Computed values

AgSbSe in Pnma, #62 / r2SCAN+rVV10 / total magnetic moment per atom: 0.00 μB per atom
La4Zn5P in P-1 / DFT-r2SCAN / total magnetic moment per atom: 0.00 μB per atom
Sc2Re in Pm / PET-OMat, harmonic, on a structure that the potential relaxed and DFT didn't / lowest zone-center optical phonon frequency (MLIP, imaginary shown as negative): 11 1/cm / highest Γ-point phonon frequency without LO-TO splitting (machine-learning potential): 269 1/cm / phonon ω_min over cell-doubling q (ML potential, < 0 if imaginary): -25 1/cm / largest imaginary phonon frequency from a machine-learning potential (given as negative, 0 if none): -25 1/cm / upper limit of the phonon spectrum predicted by an ML potential: 269 1/cm
ZrRhAlO5 in P63mc, #186 / DFT-r2SCAN / total magnetic moment per atom: 0.00 μB per atom
GeTcO4 in Cmmm, #65 / r2SCANh / calculated electronic band gap: 2.35 eV
Zr2WN4 in P63/mmc / DFT-r2SCAN (remark: the magnetic order is undecided) / largest local moment: 0.44 Bohr magnetons / saturation magnetization: 0.00 T / absolute value of the spin polarization at EF: 0.00 % / ferromagnetic stabilization energy relative to the lowest competing magnetic order: -1 meV per magnetic atom
RuTc5Sb in P21/m, #11 / DFT-r2SCAN / cell volume per atom: 14.9 Å³ per atom
Th2SbON in I-4m2, #119 / DFT-HSE06 / calculated electronic band gap: 0.99 eV
WIn2CuO4 in P-1, #2 / DFT-r2SCAN / ΔEf: -1.52 eV per atom
Ba3LaCuAs4 in P21/c / DFT-r2SCAN / D_calc: 5.34 g/cc / E_hull (compound itself excluded from the hull): 52 meV atom⁻¹ / crystal binding energy relative to isolated atoms: 4.06 eV per atom
WNb2O8 in Cm, #8, reaction: anode_Li / the RPA on a reaction (on r2SCAN's orbitals, with some energies from r2SCAN) (remark: from its rivals) / RPA-calculated mean Li half-cell voltage on discharge to 0.05 V: 1.34 V
VFeO3 in R-3, #148 / r2SCAN+U / ΔEf: -2.12 eV per atom